GaInS2, ultrathin sheet | RPBE (remark: doubtful: it includes the strain energy of another functional's geometry) | mixing energy relative to isostructural InS and GaS sheets 14.66 meV per atom